First-principles data

TASK predicts that oxygen vacancy near the interface of germanium (111) with GeO2 (within a-GeO2, 0.6 Å beyond interface 1, first shell of 2 Ge) (remark: one site in one model; one charge is only metastable; the same calculation in HSE06 missed its lab check) has an energy of the +1/0 charge transition level above the valence-band maximum of germanium of -1.58 eV, an energy of the 0/-1 charge transition level above the valence-band maximum of germanium of 0.99 eV and an energy of the -1/-2 charge transition level above the valence-band maximum of germanium of 1.06 eV.